gaseous SiEtCl⁺, doublet, cation of: chloro(ethyl)silicon by ωB97X-D3(BJ) -> energy of zero-point vibrations 1.817 eV
gaseous TiCp2Me2⁺, doublet, cation of: bis(cyclopentadienyl)dimethyltitanium by ωB97X-D3(BJ) -> energy of zero-point vibrations 6.601 eV
gaseous Be(OH)⁻, singlet, anion of: hydroxoberyllium by ωB97X-D3(BJ) -> energy of zero-point vibrations 0.340 eV
gaseous Ge(SiCl3)Cl3, name: trichloro(trichlorosilyl)germane by ωB97X-D3(BJ) -> energy of zero-point vibrations 0.303 eV, lowest harmonic vibrational frequency 19 1/cm, highest harmonic vibrational frequency 633 1/cm
gaseous RuBr3⁻, quintet, anion of: ruthenium tribromide by ωB97X-D3(BJ) -> energy of zero-point vibrations 0.052 eV
gaseous ZrCp(NH2)2, name: diamido(cyclopentadienyl)zirconium by ωB97X-D3(BJ) -> energy of zero-point vibrations 3.611 eV
gaseous Mo(CO)6, name: hexacarbonylmolybdenum by ωB97X-D3(BJ) -> energy of zero-point vibrations 1.360 eV
gaseous TiCl3(NHMe)⁻, doublet, anion of: trichloro(methylamido)titanium by ωB97X-D3(BJ) -> energy of zero-point vibrations 1.539 eV
gaseous SbH, name: antimony monohydride by ωB97X-D3(BJ) -> energy of zero-point vibrations 0.123 eV, vibrational frequency (harmonic) 1988 1/cm
gaseous PH2Ph⁺, doublet, cation of: phenylphosphine by ωB97X-D3(BJ) -> energy of zero-point vibrations 2.981 eV
gaseous Sn(SH)4⁻, doublet, anion of: tetrakis(sulfanyl)tin by ωB97X-D3(BJ) -> energy of zero-point vibrations 0.982 eV
gaseous CHFI⁻, singlet, anion of: fluoroiodomethyl radical by ωB97X-D3(BJ) -> energy of zero-point vibrations 0.410 eV
gaseous Sn(SiH3)4⁻, doublet, anion of: tetrakis(silyl)tin by ωB97X-D3(BJ) -> energy of zero-point vibrations 2.604 eV
gaseous SiEt(NMe2)⁻, doublet, anion of: (dimethylamido)(ethyl)silicon by ωB97X-D3(BJ) (remark: more diffuse functions might bind the anion more; the ion is at best metastable) -> energy of zero-point vibrations 3.987 eV
gaseous POBr⁻, doublet, anion of: bromooxophosphorus by ωB97X-D3(BJ) -> energy of zero-point vibrations 0.103 eV
gaseous SnCl3(StBu), name: (tert-butanethiolato)trichlorotin by ωB97X-D3(BJ) -> energy of zero-point vibrations 3.505 eV
gaseous SnF4(OMe2)⁺, doublet, in loosely held pieces, cation of: (dimethyl ether)tetrafluorotin by ωB97X-D3(BJ) -> energy of zero-point vibrations 2.335 eV
gaseous Cl2, name: chlorine by ωB97X-D3(BJ) -> energy of zero-point vibrations 0.036 eV, vibrational frequency (harmonic) 587 1/cm
gaseous CuCl(NH3)⁻, doublet, anion of: amminechlorocopper by ωB97X-D3(BJ) -> energy of zero-point vibrations 1.046 eV, lowest harmonic vibrational frequency 122 1/cm, highest harmonic vibrational frequency 3415 1/cm
gaseous CaO, name: calcium monoxide by ωB97X-D3(BJ) -> energy of zero-point vibrations 0.050 eV, vibrational frequency (harmonic) 800 1/cm
gaseous BS⁻, singlet, anion of: boron monosulfide by ωB97X-D3(BJ) -> energy of zero-point vibrations 0.064 eV, vibrational frequency (harmonic) 1034 1/cm
gaseous AlF(NH2)2⁺, doublet, cation of: diamidofluoroaluminium by ωB97X-D3(BJ) -> energy of zero-point vibrations 1.450 eV, lowest harmonic vibrational frequency 150 1/cm, highest harmonic vibrational frequency 3671 1/cm
gaseous PdCl⁻, singlet, anion of: palladium monochloride by ωB97X-D3(BJ) -> energy of zero-point vibrations 0.015 eV, vibrational frequency (harmonic) 239 1/cm
gaseous GeH2Me⁻, singlet, anion of: dihydrido(methyl)germanium by ωB97X-D3(BJ) -> energy of zero-point vibrations 1.319 eV, lowest harmonic vibrational frequency 183 1/cm, highest harmonic vibrational frequency 3098 1/cm
gaseous CH2FBr⁺, doublet, cation of: bromofluoromethane by ωB97X-D3(BJ) -> energy of zero-point vibrations 0.792 eV, lowest harmonic vibrational frequency 272 1/cm, highest harmonic vibrational frequency 3109 1/cm
gaseous MoCp(CO)2(NO)⁻, doublet, anion of: dicarbonyl(cyclopentadienyl)(nitrosyl)molybdenum by ωB97X-D3(BJ) -> energy of zero-point vibrations 2.933 eV
gaseous GaH(NH2)2⁺, doublet, cation of: diamidohydridogallium by ωB97X-D3(BJ) -> energy of zero-point vibrations 1.552 eV, lowest harmonic vibrational frequency 138 1/cm, highest harmonic vibrational frequency 3697 1/cm
gaseous RhBr, name: rhodium monobromide by ωB97X-D3(BJ) -> energy of zero-point vibrations 0.016 eV, vibrational frequency (harmonic) 262 1/cm
gaseous BiI2⁺, singlet, cation of: bismuth diiodide by ωB97X-D3(BJ) -> energy of zero-point vibrations 0.032 eV
gaseous ZrCl(NH2)3⁻, doublet, anion of: triamidochlorozirconium by ωB97X-D3(BJ) (remark: the ion is at best metastable) -> energy of zero-point vibrations 1.981 eV
gaseous Zn(iBu)⁺, singlet, cation of: isobutylzinc by ωB97X-D3(BJ) -> energy of zero-point vibrations 3.297 eV
gaseous PtBr2⁺, doublet, cation of: platinum dibromide by ωB97X-D3(BJ) (remark: a ground state's spin is unsure) -> energy of zero-point vibrations 0.041 eV